Simulation summary

Within r2SCAN+SOC, Zr at the Ti position in Ti₃Zn₃N (No. 227) (1/12 substitution) is found to have a density of states within about 0.4 eV of the Fermi level of 0.685 states/eV per atom.
Ni₇Cu₃ (No. 12) was studied in HSEsol, where its computed band gap equals 0.00 eV.
Within r2SCAN+rVV10, the (100) YbNi₂P₂ surface (No. 139) (9.6 Å slab) is found to have a density of states within about 0.2 eV of the Fermi level of 1.209 states/eV per atom.
Within r2SCAN+rVV10, neutral antisite Ni on the Ge sublattice in CaNiRuGe₂ (No. 119) (25-atom supercell) is found to have a density of states within about 0.4 eV of the Fermi level of 0.506 states/eV per atom.
Within vdW-DF3-opt1, MnP-type RhSb (remark: doubtful: it includes the strain energy of another functional's geometry) is found to have a formation energy of -0.45 eV per atom.
BaRuTeO₆ (No. 149) was studied in HSE06, where its volume equals 15.3 Å³ per atom.
CaMg2Al2N4 (Cm) was studied in mBEEF (remark: doubtful: it includes the strain energy of another functional's geometry), where its formation energy equals -1.27 eV per atom.
Within PBEsol, the (100) YPdAuAg surface (No. 119) (4.2 Å slab) is found to have a surface energy of 1.28 J/m².
A two-dimensional structure of ZrF₄ (zirconium(IV) fluoride) (No. 68) (2 monolayers) was studied in r2SCAN+D3(BJ)-ATM, where its electron affinity equals 4.06 eV.
Within PBEsol, a film, in (100) orientation, of Rb₂NaMnF₆ (ca. 12 Å thick, outermost fluorine exchanged for chlorine) is found to have an electron affinity of 4.87 eV.
the (010) CuSbSe surface (No. 62) (6.1 Å slab) was studied in MACE-MPA-0 (machine-learned potential), where its surface energy equals 0.28 J/m².
Within r2SCAN, TaCoGe (No. 62) is found to have a lattice constant a of 6.281 Å, a lattice constant b of 3.719 Å, a lattice constant c of 7.082 Å, a density of 12.55 g/cm³, a mean distance to the nearest neighbour of 2.436 Å and a mean distance from Co to its 4 nearest neighbours of 2.354 Å.
Within PBEsol, Mo at the Hf position (site 4 of 4) in Hf₄Ti₃CN₆ (No. 160) (doped with 8.33% molybdenum) is found to have a density of states within about 0.4 eV of the Fermi level of 0.344 states/eV per atom.
Neutral antisite Sc on the Au sublattice (8-fold site) in Sc₄Au₃In (No. 166) (32-atom supercell) was studied in HSE03, where its density of states within about 0.4 eV of the Fermi level equals 0.645 states/eV per atom.
A neutral Au-on-Sc antisite in Sc2AuAl3 (R-3m) (24-atom cell, from the pure elements) was studied in PET-OMat-S (machine-learned potential), where its formation energy equals 0.95 eV.
Co at the Nb position in Nb₃Se₄ (No. 176) (1/12 substitution) was studied in PBEsol, where its lattice constant a equals 9.993 Å, its lattice constant c equals 3.435 Å, its mean distance from the doped site to its 8 nearest neighbours equals 2.656 Å and its change in volume per atom equals -0.205 %.
Within HSE06+D3, a two-dimensional structure of Hf₂S₃Se (No. 164) (1-layer-thick film) is found to have an ionization potential of 6.69 eV.
Si at the Ge position in La₄Ge₃ (No. 220) (1/12 substitution) was studied in HSE06, where its density of states within about 0.4 eV of the Fermi level equals 0.305 states/eV per atom.
A neutral vacant Pt site (site 2 of 3) in Pt₅Se₈Te₂ (No. 164) (45-atom supercell) was studied in rVV10, where its density of states within about 0.4 eV of the Fermi level equals 0.341 states/eV per atom.
The (11-20) surface of BaNiSn2 (R-3m) (6.5 Å film) was studied in r2SCAN, where its density of states within about 0.2 eV of the Fermi level equals 0.658 states/eV per atom.
A neutral vacant Zn site in Mg₃Cd₃Zn₂O₈ (No. 38) (32-atom supercell) was studied in HSE06, where its net spin moment of the cell equals 2 μB.
the (001) MoRh₂ surface (No. 62) (16.4 Å slab) was studied in BEEF-vdW, where its work function equals 4.50 eV.
The (010) surface of YScMn2CSi2 (Cm) (5.5 Å film) was studied in r2SCAN+rVV10, where its net magnetic moment equals 0.83 μB per atom.
Pt₁₂AgZn₃ (No. 123) was studied in r2SCAN, where its density of states within about 0.4 eV of the Fermi level equals 0.743 states/eV per atom.